DFT results

Sc4Zn3CdSn4 (Imm2) by r²SCAN+D3(BJ) → volume 20 Å³/atom
Ni2W3Ta (Fmm2, No. 42) by HISS → volume 14 Å³/atom
ordered Y2Co2In0.5Ga0.5 (C2/m, No. 12) by MACE-MPA-0 (machine-learned potential) → volume 19 Å³/atom
CaRb2Cl4 (I4/mmm, No. 139) by r2SCAN → volume 33 Å³/atom